First-principles data

Crystal; Space group; System; Theory; Remark; Calculated band gap [eV]
Na2HCl(11-20); R-3m; 7.4 Å thick film; PBEsol; -; 3.32
Na2S3; Cmc21; -; r2SCAN+rVV10; -; 1.49
BiSbAs2O8; Pm; -; LDA; -; 3.15
vanadium molybdenum rhenium sulfide (VMo2ReS8); -; free-standing 2D crystal; rev-vdW-DF2; -; 1.40
chalcopyrite BeSnAs2(110); -; 4.0 Å thick film; r2SCAN+rVV10; -; 1.02
scandium aluminum indium nitride (ScAl2InN4); Pmmm; -; PBE; -; 2.05
ScInO3; R-3; -; r2SCAN; -; 3.86
gold gallium telluride (AuGaTe2); R3m; (11-20) slab, 8.9 Å thick film; PBE; -; 0.51
Mn-Cu compound MnCu2; P-3m1; (0001) slab, 6.2 Å thick film; PBE; doubtful; 0.00
Ti4VN5; Immm; -; r2SCAN; -; 0.00
Ta-Ti-Ru compound TaTiRu2; P4/mmm; (110) slab, 6.6 Å thick film; r2SCAN; -; 0.00
AuSn2Sb2; Aea2; (100) surface, 9.9 Å film; PBE; -; 0.00